Calculated properties

single Ne atom on freestanding graphene with one O-substituted nanopore (six-carbon ring removed, all 6 rim C atoms replaced) by r2SCAN+rVV10 (remark: r2SCAN+rVV10 missed its lab check on the few such cases measured) -> E$_{ads}$ (physisorption, negative = bound) -0.079 eV, E$_{a}$ for membrane permeation (from the physisorbed state) 0.039 eV
freestanding Hf$_{0.5}$Zr$_{0.5}$O$_{2}$ membrane with (100) faces and 6 cation layers, derived from the antipolar orthorhombic Pbca polymorph, indexed on a 10.0 × 5.2 × 5.1 Å cell, Hf and Zr in alternate planes, at -3% biaxial strain, bare by one-shot HSE06 on r2SCAN+rVV10 orbitals and geometries (remark: not checked against measurements; it may have no barrier to the lower form; only metastable; the k-mesh can miss a band edge) -> E$_{vac}$ − E$_{CBM}$(bulk) averaged over both faces 3.12 eV